Calculated properties

With PBEsol, we obtain for RbKAuSb [P21/m] (remark: doubtful) a static dielectric constant of 13.2.
Calculations on ZnCd5S4Se2 [Cm] with PBEsol (remark: doubtful) yield a static dielectric constant of 10.1.